{"compound": "Ta3NbFe12", "space_group": "Im-3m, no. 229", "method": "DFT-PBEsol", "NbFe3–TaFe3 mixing energy (Pm-3m endmembers as reference) [meV atom⁻¹]": 0.233}